Calculated properties

Compound; Symmetry; Functional; Mean atomic volume [Å3/atom]
Ag2CdGeSe4; I-4; r²SCAN; 26.5